Computed values

ZrSnTe4 (space group P-3m1), In substituting for Sn, 1 in 4; rVV10; density of states within about 0.4 eV of the Fermi level: 0.465 states/eV per atom
2H-gold, (0001) face, 7.2 Å film; EAM (force field); surface energy: 1.17 J/m² [measured: Au (Fm-3m): mean surface energy = 1.41 J/m² (at melting point, in vacuum, zero creep)]